PdSi [P213] by DFT-LDA -> density of states within about 0.2 eV of the Fermi level 0.348 states/eV per atom
Sn$_{2}$Au$_{2}$Sr [P2$_{1}$/m] by DFT-LDA -> density of states within about 0.2 eV of the Fermi level 0.444 states/eV per atom
ordered BaZn$_{2}$AlSi$_{0.5}$Ge$_{0.5}$ [Amm2], [001] axis strained uniaxially by -0.75% by DFT-LDA -> density of states within about 0.2 eV of the Fermi level 0.372 states/eV per atom, energy relative to the unstrained cell 0.201 meV/atom, uniaxial stress, positive in tension -0.500 GPa
zinc blende Sn$_{0.5}$Ge$_{0.5}$ by r2SCAN+D3(BJ) -> density of states within about 0.2 eV of the Fermi level 0.014 states/eV per atom
PbSi$_{3}$CGe$_{3}$ [Pmm2] by r²SCAN -> density of states within about 0.2 eV of the Fermi level 0.009 states/eV per atom
SnSc$_{2}$Te$_{4}$ [Cmmm] by r2SCAN-L -> density of states within about 0.2 eV of the Fermi level 0.381 states/eV per atom
GaMoAs [P4/nmm] by mBEEF -> density of states within about 0.2 eV of the Fermi level 0.100 states/eV per atom
GaZnPdRh [F$\bar{4}$3m] by r²SCAN -> density of states within about 0.2 eV of the Fermi level 0.438 states/eV per atom, mean Fermi velocity 5.375 10⁵ m/s, Drude plasma energy (mean over directions) 5.896 eV, resistivity times mean free path, ρλ (mean over directions) 11.12 10⁻¹⁶ Ω m²